With HSE12s, we obtain for Zn2WTi3 [P4/mmm] a calculated band gap of 0.00 eV. Calculations on ZnAu3 [Cmmm] (on the lattice of Au3Ag) with WC yield a calculated band gap of 0.00 eV. With HISS, we obtain for Sc2Sr2O5 [C2/m] a calculated band gap of 6.05 eV. With r2SCAN+D3(BJ), we obtain for CdI2-type NiO2 (+3% shear strain between [11-20] and [0001]) a calculated band gap of 1.30 eV. With HSE06 hybrid DFT, we obtain for MgCd2SeTe2 [C2] a calculated band gap of 1.12 eV. Calculations on MoV [Pm-3m] with MS2 yield a calculated band gap of 0.00 eV. With HSEsol, we obtain for Mg3RbCs2H9 [R-3m] a calculated band gap of 3.78 eV. Calculations on InSc2YN4 [P4/mmm] (+2% biaxial strain in the (001) plane) with DFT (PBEsol) (remark: doubtful: the gap is so narrow that the bands may be crossed or inverted) yield a calculated band gap of 0.12 eV. With r2SCAN+rVV10+SOC, we obtain for ordered Cd0.8Hg0.2Se0.2Te0.8 [I-4m2] a calculated band gap of 0.43 eV. Calculations on KAsF4 [C2] (-0.75% biaxial strain in the (001) plane) with DFT (PBEsol) yield a calculated band gap of 4.74 eV. With DSH, we obtain for CuAu2FrSe2 [C2/m] a calculated band gap of 3.02 eV. Calculations on Hg4Br3Cl3I2 [Fmm2] with HISS yield a calculated band gap of 2.39 eV. Calculations on ordered BaZn0.5Cd0.5Sn [C2/m] with HISS yield a calculated band gap of 0.00 eV. Calculations on PbCaS2 [R-3m] with B1WC yield a calculated band gap of 2.43 eV. With HSE06 hybrid DFT, we obtain for ordered Ga0.25Al0.75Sb0.75As0.25 [Pmm2] (-1.5% biaxial strain in the (100) plane) a calculated band gap of 1.15 eV. In experiments on Zr3Al (Pm-3m), the band gap is 0 eV (a metal, no gap). Calculations on Zr3Al [Pmm2] with HSE06 hybrid DFT yield a calculated band gap of 0.00 eV. Calculations on InLaSe2 [R-3m] (on the lattice of YInSe2) with M06-SX yield a calculated band gap of 0.64 eV. Calculations on AuLiF4 [C2/m] with HSE06 hybrid DFT yield a calculated band gap of 4.18 eV. Measurements on AlCuTe2 (I-42d) find a band gap of 2.06 eV (approximate). With MVS, we obtain for AlCuTe2 [R3m] a calculated band gap of 0.38 eV. Calculations on NaYIn2Br6 [R3] (+1.8% shear strain between [0001] and [11-20]) with HISS yield a calculated band gap of 4.56 eV. Experimentally, ZnSe (P63mc) has a band gap of 2.8 eV (wurtzite, 300 K, direct). With DSH, we obtain for wurtzite ZnSe [P6_3mc] a calculated band gap of 2.93 eV. Calculations on SnPbSr2O6 [P2_1/c] (at 8 GPa) with r2SCAN+rVV10 yield a calculated band gap of 2.04 eV. With HSE06 hybrid DFT, we obtain for Al3In4N7 [R3m] a calculated band gap of 1.50 eV. Calculations on RhZnScO4 [Imma] with HSEsol yield a calculated band gap of 2.58 eV.